When the (21-30) face of Ag2Nb (P6/mmm) is calculated with r²SCAN, the surface energy is 1.8 J/m².
We ran r2SCANh on orthorhombic B12C2Mg and found that its calculated band gap is 3.0 eV.
When Se3Zr2 (C2/m) is calculated with r2SCAN+rVV10, the volume is 23 Å³ per atom.
When BGeNi4 (C2/c) (temperature: 1120, phases: both) is calculated with r²SCAN, the volume of the crystal at 1120 K, by ab initio dynamics is 10.76 Å³ per atom.
We ran r²SCAN on Ba3In2Pd (C2/c) and found that its shear modulus is 9.1 GPa and its Young's modulus is 24 GPa.
We ran r2SCAN+rVV10 on the (102) face of CaHgTe4Zn2 (I-42m) and found that its ionization potential is 5.9 eV.
We ran r²SCAN on ordered BeGe0.5Si0.5N2 (I-4) and found that its density is 4.15 g/cm³, its energy above competing phases is 7 meV/atom and its cohesive energy is 5.49 eV/atom.
When Ho4AlS2 (Cmcm) is calculated with r2SCAN+rVV10, the density is 7.54 g/cm³, the energy above competing phases is 13 meV/atom and the states at Fermi level is 0.58 per eV per atom.
We ran r²SCAN on NbO6V2 (P1) and found that its largest atomic moment is 1.13 μB, its magnetisation is 0.00 T, its size of the spin polarisation at Fermi level is 0.00 % and its lead of parallel spins over the best other order is -5 meV per magnetic atom.
We ran r2SCAN+rVV10 on the (101) face of diphosphorus tetrachloride (P21/c) and found that its surface energy is 0.1 J/m².
When B20 chromium monogermanide (P213) (double counting: fixed, bands: r2scan, kelvin: 600) is calculated with r2SCAN+DMFT at 600 K with a fixed double counting, paramagnetic, the paramagnet's gap by DMFT is 0.0 eV, the paramagnet's largest lasting local moment along one axis by DMFT is 0.78 μB and the largest instantaneous local moment along one axis by DMFT is 2.14 μB.
We ran r2SCAN+rVV10 on ZnBe3Te4 (I-42m) and found that its volume is 24 Å³ per atom.